With r2SCAN, we obtain for InYSe₂ in P6₃/mmc, No. 194 an energy of formation of -1.51 eV/atom.
With HSE06+D3, we obtain for phase II PCl₅ an energy of formation of -0.75 eV/atom. As measured, it has a formation enthalpy of -443.5 kJ/mol (298 K).
Calculations on B₂TeSe in P3̄m1, No. 164 with HSE06+D3 yield an energy of formation of 0.01 eV/atom.
With r2SCAN, we obtain for AlAcSi in C2/m, No. 12 an energy of formation of -0.62 eV/atom.
With r2SCAN, we obtain for Sn₅Au₄Rb in P6̄m2, No. 187 an energy of formation of -0.17 eV/atom.
Calculations on TlPd₂Tm₅ in P4/mmm, No. 123 with r2SCAN yield an energy of formation of -0.59 eV/atom.
With r2SCAN, we obtain for CaYTi4Si2 in Amm2 an energy of formation of -0.43 eV/atom.
Calculations on Pd₂Ca₅ in C2/c, No. 15 with r2SCAN yield an energy of formation of -0.48 eV/atom.
Calculations on Ga₂CuTi in P4/mmm, No. 123 with PBE yield an energy of formation of -0.37 eV/atom.
With r2SCAN, we obtain for MgSr₂TeO₆ in C2/m, No. 12 an energy of formation of -2.55 eV/atom.
Calculations on GaCuZr in P6₃/mmc, No. 194 with r2SCAN yield an energy of formation of -0.49 eV/atom.
With r2SCAN, we obtain for Cs₂S₂ in Immm, No. 71 an energy of formation of -1.13 eV/atom.
Calculations on LiBa2LuSi2 in Pmc21 with r2SCAN+rVV10 yield an energy of formation of -0.49 eV/atom.
Calculations on LaPdAs in P63/mmc with r2SCAN yield an energy of formation of -1.40 eV/atom.
With r2SCAN, we obtain for Al₄TbSr in Imm2, No. 44 an energy of formation of -0.35 eV/atom.
Calculations on alpha-Ta₂C with r2SCAN+rVV10 yield an energy of formation of -0.71 eV/atom. Experiment gives it a formation enthalpy of -202.92 kJ/mol (298 K).